DFT results

KNa3O2 (space group Pn-3m)
functional: HSE06
remark: doubtful: it includes the strain energy of another functional's geometry
formation energy referenced to the Fm-3m phases of Na₂O and K₂O: 84.77 meV/atom

cubic ordered K₁.₇₅Na₀.₂₅O (space group P-43m)
functional: GGA-PBEsol
remark: doubtful: the cell and its end members may not have kept one structure
formation energy referenced to the Fm-3m phases of Na₂O and K₂O: 23.70 meV/atom